Simulation summary

[harmonic transition-state theory on optB88-vdW//rev-vdW-DF2] cyclo[C(C(C)(CH3))CCHC(CH3)(O)CHCH](ads) → cyclo[C(C(C)(CH2))CCHC(CH3)(O)CHCH](ads) + H(ads) on Ru(10-11) (remark: the same calculation in rev-vdW-DF2 missed its lab check on barriers): log₁₀ of the forward rate constant k_f (s⁻¹) at 200 °C = 6.7, log₁₀ of the forward rate constant k_f (s⁻¹) at 300 °C = 7.7, log₁₀ of the forward rate constant k_f (s⁻¹) at 400 °C = 8.4, common logarithm of the rate constant of the back reaction in s⁻¹ per site, at 300 °C and unit coverages = 6.0
[harmonic transition-state theory on rev-vdW-DF2] N2H4* → 2 NH2* on Cp-precovered Mo(110) (1.7 Cp/nm²), simulation cell of 1.75 nm² in the surface plane (remark: this method missed its lab check on clean surfaces' barriers): log₁₀ of the forward rate constant k_f (s⁻¹) at 200 °C = 11.7, log₁₀ of the forward rate constant k_f (s⁻¹) at 300 °C = 12.0, log₁₀ of the forward rate constant k_f (s⁻¹) at 400 °C = 12.3, common logarithm of the rate constant of the back reaction in s⁻¹ per site, at 300 °C and unit coverages = -13.2
[harmonic transition-state theory on RPBE//rev-vdW-DF2] reaction H2* → 2 H* on Al/Sc-terminated Al3Sc(111) precovered with 13.8 Al per nm², simulation cell of 1.16 nm² in the surface plane (remark: only an estimate, as no saddle converged): log₁₀ of the forward rate constant k_f (s⁻¹) at 200 °C = 1.2, log₁₀ of the forward rate constant k_f (s⁻¹) at 300 °C = 2.6, log₁₀ of the forward rate constant k_f (s⁻¹) at 400 °C = 3.6, common logarithm of the rate constant of the back reaction in s⁻¹ per site, at 300 °C and unit coverages = 8.5, log10 of the reactive sticking coefficient at 300 °C = -8.8
[harmonic transition-state theory on rev-vdW-DF2] elementary step hfac* → CF3C(O)CC(CF3)O* + H* over Rh(211), hfac: hexafluoroacetylacetonate (remark: this method missed its lab check on barriers): log₁₀ of the forward rate constant k_f (s⁻¹) at 200 °C = 4.9, log₁₀ of the forward rate constant k_f (s⁻¹) at 300 °C = 6.5, log₁₀ of the forward rate constant k_f (s⁻¹) at 400 °C = 7.6, common logarithm of the rate constant of the back reaction in s⁻¹ per site, at 300 °C and unit coverages = 8.1
[harmonic transition-state theory on r2SCAN+rVV10//rev-vdW-DF2] *HCOOH → *COOH + *H over Ir(211) (remark: the same calculation in rev-vdW-DF2 missed its lab check on barriers; the saddle is mainly another motion than the bond's breaking): log₁₀ of the forward rate constant k_f (s⁻¹) at 200 °C = 12.1, log₁₀ of the forward rate constant k_f (s⁻¹) at 300 °C = 12.1, log₁₀ of the forward rate constant k_f (s⁻¹) at 400 °C = 12.2, common logarithm of the rate constant of the back reaction in s⁻¹ per site, at 300 °C and unit coverages = 1.6, log10 of the reactive sticking coefficient at 300 °C = 0.0
[harmonic transition-state theory on RPBE//rev-vdW-DF2] the reaction SiF2N(CH3)2* → N(CH3)2* + SiF2* on Si-terminated C54-TiSi2(111): log₁₀ of the forward rate constant k_f (s⁻¹) at 200 °C = 6.8, log₁₀ of the forward rate constant k_f (s⁻¹) at 300 °C = 8.1, log₁₀ of the forward rate constant k_f (s⁻¹) at 400 °C = 9.0, common logarithm of the rate constant of the back reaction in s⁻¹ per site, at 300 °C and unit coverages = 12.7
[harmonic transition-state theory on rev-vdW-DF2] the reaction Ni(tmeda)Cl2* → Ni(CH3N(CH3)CH2CHN(CH3)CH3)Cl2* + H* on Al/Ni-terminated NiAl(110) precovered with 12.2 Al per nm², 1.64 nm² cell, tmeda: tetramethylethylenediamine (remark: this method missed its lab check on clean surfaces' barriers; an adsorbed state may be short-lived; it may split as it lands; the surface itself rearranges; only an estimate, as no saddle converged; may be too fast, as any rise to the separated fragments isn't counted): log₁₀ of the forward rate constant k_f (s⁻¹) at 200 °C = 6.5, log₁₀ of the forward rate constant k_f (s⁻¹) at 300 °C = 7.8, log₁₀ of the forward rate constant k_f (s⁻¹) at 400 °C = 8.7
[harmonic transition-state theory on optB88-vdW//rev-vdW-DF2] SiH2F2* → SiHF2* + H* on the Si-terminated tetragonal WSi2(112) surface (remark: the same calculation in rev-vdW-DF2 missed its lab check on barriers): log₁₀ of the forward rate constant k_f (s⁻¹) at 200 °C = 6.3, log₁₀ of the forward rate constant k_f (s⁻¹) at 300 °C = 7.1, log₁₀ of the forward rate constant k_f (s⁻¹) at 400 °C = 7.7, common logarithm of the rate constant of the back reaction in s⁻¹ per site, at 300 °C and unit coverages = -1.5, log10 of the reactive sticking coefficient at 300 °C = -5.5
[harmonic transition-state theory on r2SCAN+rVV10//rev-vdW-DF2] reaction of adsorbed TiI4 with adsorbed AlH2 to give adsorbed AlH2I and adsorbed TiI3 on Al-terminated γ-TiAl(110) (remark: the same calculation in rev-vdW-DF2 missed its lab check on barriers; the energy of spin polarization is rev-vdW-DF2's; an adsorbed state has a lower form, perhaps behind a barrier; the path may rise further; only an estimate, as no saddle converged; the slab's lower magnetic state isn't used): log10 of the forward rate constant in s⁻¹ at 200 °C, per site at unit coverages = 12.4, log10 of the forward rate constant in s⁻¹ at 300 °C, per site at unit coverages = 12.3, log10 of the forward rate constant in s⁻¹ at 400 °C, per site at unit coverages = 12.3
[harmonic transition-state theory on r2SCAN+rVV10//rev-vdW-DF2] reaction Cu(CF3C(O)CC(CF3)O)(hfac)* → Cu(hfac)* + CF3C(O)CC(CF3)O* on Al-terminated θ-CuAl2(001), hfac: hexafluoroacetylacetonate (remark: the same calculation in rev-vdW-DF2 missed its lab check on barriers; the saddle has no imaginary mode on a rigid slab; the surface itself rearranges; further bonds break past the saddle): log₁₀ of the forward rate constant k_f (s⁻¹) at 200 °C = 4.6, log₁₀ of the forward rate constant k_f (s⁻¹) at 300 °C = 6.2, log₁₀ of the forward rate constant k_f (s⁻¹) at 400 °C = 7.2, common logarithm of the rate constant of the back reaction in s⁻¹ per site, at 300 °C and unit coverages = -1.7
[harmonic transition-state theory on r2SCAN+rVV10//rev-vdW-DF2] reaction Ta((CH3)3CN)* → Ta(CH3C(CH2)(CH3)N)* + H* on Al-terminated Al3Ta(110) (remark: the same calculation in rev-vdW-DF2 missed its lab check on barriers; the barrier may be too low, as DFT didn't follow the whole path): log₁₀ of the forward rate constant k_f (s⁻¹) at 200 °C = 4.3, log₁₀ of the forward rate constant k_f (s⁻¹) at 300 °C = 5.7, log₁₀ of the forward rate constant k_f (s⁻¹) at 400 °C = 6.7, common logarithm of the rate constant of the back reaction in s⁻¹ per site, at 300 °C and unit coverages = 11.2